gaseous RhC22H38N4, the monomer of Rh2(C11H19N2)4 (C11H19N2 has SMILES CC(C)(C)c1cc(C(C)(C)C)[n-]n1) (from the C2/c crystal, 2 f.u. per primitive cell) was studied in rev-vdW-DF2, where its lowest harmonic wavenumber equals 9 cm⁻¹. gaseous Co(C6H12N3S2)3 (C6H12N3S2 has SMILES CN(C)C(=S)N=C([S-])N(C)C) (from the crystal with space group Pca21, 4 formula units per primitive cell) was studied in rev-vdW-DF2, where its lowest harmonic wavenumber equals 9 cm⁻¹. Within rev-vdW-DF2, gaseous In(C7H13N2)(Me)2 (C7H13N2 has SMILES CN=C(C)C=C(C)[N-]C) (from the crystal with space group P21212, hypothetical packing copied from the Al analogue) is found to have a lowest harmonic wavenumber of 8 cm⁻¹. Within rev-vdW-DF2, gaseous Fe(C5H4Me)2 (from the P21/c crystal, 4 f.u. per primitive cell) is found to have a lowest harmonic wavenumber of 32 cm⁻¹.